Calculated properties

Formula	Symmetry	System	Method	Remark	Result
gaseous Co(NH2)(cod)	-	name: amido(1,5-cyclooctadiene)cobalt	ωB97M-V//ωB97X-D3(BJ)	not checked against measurements; spin-contaminated	adiabatic electron affinity EA_ad 0.39 eV; anion VDE 0.62 eV
excess nitrogen atom in a-Ta4N	-	single cell, most stable site, Ta neighbors at 2.14, 2.15, 2.18, 2.20, 2.27, 2.30 Å	DFT-r2SCAN	a learned potential made the glass	lowest of the three local vibrational mode (LVM) frequencies of N in the frozen host 394 cm-1; median of the three nitrogen vibration frequencies in the frozen-host approximation 513 cm-1; nitrogen vibrational wavenumber in the fixed host (highest of three modes) 590 cm-1
unsupported (100) nanosheet comprising 6 cationic layers of antipolar Pbca-HfO2	-	indices for (a, b, c) = (10.0, 5.2, 5.0) Å, substitutional NH on O sites, 1 per 26 Å² on each side	one-shot HSE06 on r2SCAN+rVV10 orbitals and geometries	not checked against measurements; the bare film is only metastable	total-energy change per substitution of NH for O on the bare film, with uptake of NH3 and release of H2O (negative when energetically favoured) 1.033 eV
GaN(0001)–Al2O3 interface structure	-	Ga atom (bonded to 3 N at 1.99 to 2.05 Å; 1.8 Å from the defect's centre; 0.6 Å into the GaN from the interface at the Ga face (0001) of GaN) at an O vacancy (charge 0; 1.1 Å into the amorphous Al2O3 from the interface at the Ga face (0001) of GaN) in a stack	HSE06 ΔSCF	atoms' shifts narrowly missed their lab check; one small model of the interface; the glass has partly ordered	change in the same atom's Ga 2p binding energy on introducing the defect -0.59 eV
HfZrO4	Pc, monoclinic	Ga–Y complex (Ga_Hf–Y_Zr), polar orthorhombic phase, Hf and Zr in alternate (001) planes, charge -1, spin 1/2, about C1 symmetry, nucleus: O with 1 Ga at 2.00 Å, 1 Hf at 2.29 Å and 1 Y at 2.42 Å, with the most spin	DFT-HSE06	this charge is never the stable one	net p-electron spin within the atom's projector augmented-wave sphere 0.658 electrons
transition state of the gas-phase ligand exchange Rh(EtCp)(chd) + AlH3 → RhH(chd) + AlH2(EtCp)	-	singlet path, step 1 of 2; chd: 1,3-cyclohexadiene	ωB97X-D3(BJ)	-	separation of the aluminum and carbon atoms between which the reaction forms a bond 2.24 Å; aluminum-carbon bond order from Mayer analysis for the bond that the reaction forms 0.46
Ir(111)-(2×2)-O (θ = 1/4, fcc sites)	-	surface Ir atom (bonded to O and 9 Ir, and to Ti of the adsorbate; 1.2 Å below the adsorbate-free surface's top heavy atom; one of 2 alike) beside reacted TiI4 (split into I3Ti (on Ir and O) and I (on Ir)), θ = 0.98 nm⁻²	r2SCAN+rVV10	other products may be lower	length of the Ir–O bond 2.07 Å; min. Ir-Ir bond distance 2.68 Å; longest Ir–Ir bond 2.80 Å; surface–adsorbate Ir–Ti bond length 2.64 Å
hydroxylated m-ZrO2(001) at a bridging OH coverage of 7.5 nm⁻²	-	surface O atom (bonded to 2 Zr, and to Hf of the adsorbate; 0.2 Å below the adsorbate-free surface's top heavy atom; O-Zr 2.05 to 2.13 Å, O-adsorbate Hf 2.04 Å; one of 2 alike) beside the adsorbed product of the step O-H* + O-Hf(C5H5)(NMe2)2* → (O)2Hf(C5H5)(NMe2)* + HNMe2 (earlier: HfCp(NMe2)3 binds at O-H and loses NMe2 as HNMe2), θ = 0.93 nm⁻²	r2SCAN ΔSCF on r2SCAN+rVV10 geometries	its lab check passed, but had no case like this; the product may have lower forms	E_B(O 1s) (adsorbate-free surface E_vac = 0, calibrated to one experimental line) 534.79 eV; ΔBE(O 1s) vs. the substrate peak -0.23 eV; O 1s CLS in the initial-state approximation, relative to the substrate peak -0.35 eV; O 1s XPS shift due to final-state effects, measured from the substrate's own peak 0.12 eV
rutile GeO2	P42/mnm	Ga on Ge's site, net spin 1 μB at charge 0 and 0 μB at charge -1	DFT-HSE06	from an extrapolated curve; such barriers missed their lab check, and real ones can be far lower	electron capture barrier from Marcus theory (initial charge state 0) 1.33 eV; height of the crossing point above the initial-state minimum in the configuration coordinate diagram, hole capture at q = -1 0.14 eV; non-radiative hole-capture barrier by Marcus theory, starting from charge state -1 0.17 eV
Hf-N bond breaking by aqueous HCl etchant on surface-oxidized Hf nitride (surface cluster model HfF3-NHHf(OH)3)	-	3 extra explicit H2O, [preassociated etchant] = 1 M, via initial coordination of the entering group to the metal	ωB97M-V/C-PCM//B3LYP-D4	this method missed its lab check; includes the metal's uptake of water; the metal may hold too few waters; forms with a further bridge, which can be much lower, were left out	ΔG of the reactant complex vs. separated reactants (25 °C) -231.1 kJ/mol; first transition-state free energy referenced to the reactants at infinite separation (hafnium–chlorine bond formation, 25 °C) -210.4 kJ/mol; intermediate free energy referenced to the free reactants (bond not yet broken, entering group other than water bonded to the metal, 25 °C) -279.7 kJ/mol; Gibbs free energy of TS2 (Hf–N bond cleavage) relative to the separated reactants at 25 °C -203.6 kJ/mol; G_rel of the product complex (25 °C, reference: infinitely separated reactants) -307.4 kJ/mol
hydroxylated β-Ga2O3(010) with 5.8 terminal and 5.8 bridging OH per nm²	-	etch step *Ga + *OH + HCl(g) + H2O(g) → *Ga-Cl + H2O(g) + H2O(g) (HCl turning OH into H2O, with H2O as the proton's relay), 1.37 nm² supercell	RPBE//r2SCAN+rVV10	not checked against measurements; a better way to the gas may need less; no saddle was found; the barrier from the intact adsorbed state is unknown	ΔE_overall (maximum of later-state minus earlier-state energy, incl. desorption) 0.89 eV
layered hexagonal (held flat) AlN with Ca on 16.7% of the cation sites and Zr on 16.7% of the cation sites	-	clamped to the wurtzite phase's (0001) plane at -2% biaxial strain, one quasi-random Al32Ca8Zr8N48 cell	DFT-r2SCAN	not checked against measurements	total energy relative to the wurtzite-structure film 430.5 meV per formula unit
Ta substituting for Co at the coincidence interface of Si-terminated CoSi2(111) with Ta-terminated WC-type TaN(0001)	-	one solute per 0.86 nm² of interface, lattice-matched at 7:12 surface cells with a 10.9° twist, mismatch strain of -2.2% and -2.2% taken up by TaN	DFT-r2SCAN	this method missed its lab check; an idealized interface, with no sites tried inside the TaN; the conductor would break within itself first	Rice-Wang embrittlement energy per solute atom, signed negative for embrittlers and positive for cohesion enhancers, solute ending up on the CoSi2 fracture surface 0.66 eV; change in Griffith work of interfacial separation due to the solute, per unit area, solute on the CoSi2 free surface after cleavage 0.12 J/m2
Dy2O3	Ia-3	Pt on Dy's site, on the 24d site with 6 O neighbours at a mean 2.28 Å	r2SCAN with HSE06 band edges	a charge may not be stable	zero-phonon line (ZPL) for electron capture at q = 0 2.84 eV; reorganization energy for electron capture by the q = 0 defect 1.42 eV; ⟨ħω⟩ (e⁻ capture, initial q = 0) 43 meV; classical electron capture barrier for charge state 0 0.35 eV; emission FWHM at 300 K for electron capture in charge state 0 0.71 eV
amorphous Si3N4 surface terminated with 4.3 NH2 and 4.3 NH per nm²	-	etch step (*N)3SiF + HCl(g) → (*N)2SiClF + *NH (HCl breaking the Si-N back bond), cleavage of the 1.74 Å bond of the Si initially coordinated by F at 1.61 Å and N at 1.74, 1.74 and 1.75 Å, cell area 1.16 nm²	r2SCAN+rVV10	this method missed its lab check on barriers; a higher saddle may lie on the way; a proton is already shared or passed in the adsorbed state; its edge-sharing tetrahedra may be unusually reactive; one patch of a glass that a learned potential made; one site of one small amorphous model; the saddle covers only a later part of the step; the surface is metastable, as it has a lower form	forward barrier from the adsorbed state 2.29 eV
P42/nmc tetragonal HfO2:N (3.12% of anion sites) with charge-compensating V_O (1.56% of O sites)	-	in its most stable orientation for a coherent match to the (001) plane of the polar polymorph under -2% biaxial strain, Hf32O61N2 supercell	DFT-r2SCAN	the same calculation in r2SCAN+rVV10 missed its lab check; the tetragonal cell is distorted, and is tetragonal only on average	⟨ε^S⟩, static relative permittivity 34.7; through-thickness static dielectric constant κ at constant strain, for a film with its fourfold axis along the normal 19.2; lowest principal static κ at fixed strain 19.2; intermediate principal clamped static permittivity ε^S 38.2; largest eigenvalue of the static dielectric tensor at fixed strain 46.6